Simulation summary

We ran r2SCAN on r2SCAN+rVV10 geometries on an O atom (bonded to C and Al, and to Si of the surface) of intact adsorbed AlMe2(OiPr) on dried non-crystalline SiO2 with strained, surface-exposed Si and free OH at an areal density of 1.4 nm⁻² (surface coverage 0.69 nm⁻²) (remark: one small patch, and a learned potential made the glass; the surface is metastable, as it has a lower form; at best metastable, as a reacted form is lower) and found that its initial-state Bader charge of O (no core hole) is -1.43 e, its QTAIM charge of O in the presence of the core hole, including the hole's charge is -0.84 e and its change in adsorbate Bader electron population from the ground state to the core-hole state (overestimates electron transfer) is 0.14.
When cleavage on the (111) plane of ZnS (space group F-43m) is calculated with r2SCAN meta-GGA (remark: this method missed its lab check; may depend on the slab's thickness; leaves out plastic flow and lattice trapping), the Griffith K_Ic for the least tough crack-front direction is 0.405 MPa m^0.5 and the highest mode-I Griffith critical stress intensity K_G among all crack-front directions is 0.411 MPa m^0.5.